Q: What does RPBE give for MnCuF4 (space group Cmmm, #65) (keeping the MnFeF4 lattice)?
A: The density of states within about 0.2 eV of the Fermi level is 0.436 states/eV per atom, the spin polarisation near the Fermi level is 100 % and the largest spin moment on one atom is 3.748 μB.